clean CoSi2(111) (Si-Co-Si trilayer at the surface) after uptake of 16.4 Br/nm², in-plane supercell area: 1.10 nm2 by r2SCAN+rVV10 (remark: a rebuilt layer, which a real surface needn't reach; from a provisional projection; r2SCAN+rVV10's magnetism here may be an artefact) -> avg. ICOHP (Co–Si back bonds, intact), before modification, surface Co binding 1 added Br -1.91 eV, bond-averaged ICOHP for intact back bonds from surface Co with 1 added Br to neighboring Si, after modification -2.11 eV
silicon (111) surface, initially bare with a (2×2) adatom and rest-atom structure, with 2.6 × 10¹⁴ F atoms/cm² adsorbed, in-plane supercell area: 1.53 nm2 by r2SCAN+rVV10 (remark: a rebuilt layer, which a real surface needn't reach; from a provisional projection) -> initial mean ICOHP of intact Si–Si backbonds, surface Si later bonded to 1 added F -5.09 eV, back-bond strength as mean ICOHP after modification, intact Si–Si bonds of surface Si bonded to 1 added F -5.48 eV